First-principles data

formula	case	theory	remark	result
a bilayer of SnSSe (Se-Sn-S from the bottom) on GaSe midway between AbbA BcA and AbbA CaB stacking	sites lettered from the bottom, anions in capitals, strained to a common lattice	DFT-LDA	not checked against measurements	E$_{rel}$ vs. AbbA BcA stacking 18.32 meV per unit cell; vertical separation between the closest atomic planes of neighboring layers 3.154 Å; out-of-plane potential difference (top minus bottom, in vacuum) -358.8 mV
PtSSe (Se-Pt-S from the top) on GaS in the AbbA CaB stacking	stacking listed bottom to top, anions in uppercase, layers strained to a common in-plane lattice constant	HSE06-D3(BJ) on r2SCAN+rVV10 geometries	not checked against measurements; sensitive to the layer spacing, which this method didn't relax	E$_{rel}$ vs. AbbA BcA stacking 7.50 meV per unit cell